According to LDA, an isolated sheet of 1T-hafnium diselenide (2 layers) has an electron affinity of 5.33 eV.
According to PBE+D2, a (0 1 0)-oriented ordered Na₀.₅Li₀.₅AlO₂ surface (C2/m) (7.1 Å film) has an electron affinity of 2.13 eV.
At the PBE level, a (11-20)-oriented Cd₂PI surface (P3m1) (4.3 Å film) shows an electron affinity of 3.18 eV.
According to HSE06@PBE, the (010) surface of Al5PAs3Sb (Cm) (4.1 Å film) has an electron affinity of 3.44 eV.
According to HSE06, a sheet of AlCl3 (C2/m) (3 layers) has an electron affinity of 2.08 eV.
At the PBEsol+D3(BJ) level, a (11-20)-oriented CuPt-ordered In₀.₅Al₀.₅P surface (4.0 Å film) shows an electron affinity of 3.71 eV.
At the LDA level, the (010) surface of In2GaSb3 (Imm2) (20.3 Å film) shows an electron affinity of 4.56 eV.
At the r2SCAN+D4 level, an isolated sheet of copper(I) sulfate (Fddd) (1 layer) shows an electron affinity of 3.01 eV.
At the PBEsol level, a (11-20)-oriented ordered Ga₀.₅Al₀.₅Bi surface (P3m1) (4.5 Å film) shows an electron affinity of 3.65 eV.
According to HSEsol, an isolated sheet of indium monosulfide (P-6m2) (2 layers) has an electron affinity of 4.46 eV.
At the PBEsol level, a (0 1 0)-oriented ordered Si₀.₅Sn₀.₅ surface (Cm) (4.2 Å film, hydrogen-capped) shows an electron affinity of 3.17 eV.
According to LDA, a (0 1 0)-oriented cadmium orthosilicate surface (Pbam) (14.6 Å film) has an electron affinity of 4.74 eV.
According to WC, the (0 0 1) surface of low cristobalite (silica) (5.3 Å film) has an electron affinity of 4.08 eV. In experiments on SiO2 (amorphous), the electron affinity is 0.9 eV (300 K, approximate).
According to PBEsol, a (1 0 0)-oriented ordered HgS₀.₂Te₀.₈ surface (Imm2) (9.1 Å film) has an electron affinity of 4.34 eV.
According to HSE06@PBE, an isolated sheet of ZrSSe (P3m1) (2 layers) has an electron affinity of 4.77 eV.
According to RPBE, a (110)-oriented film of indium phosphide (about 8 Å thick, with Sb for the outermost P) has an electron affinity of 3.51 eV.